[GGA-PBEsol] TiSi2O6 [C222, No. 21], -2% (001) biaxial strain: calculated band-gap energy = 4.2 eV
[HSE06+D4] MgZn7O8 [Pm], +1.6% uniaxial strain along [010]: calculated band-gap energy = 2.6 eV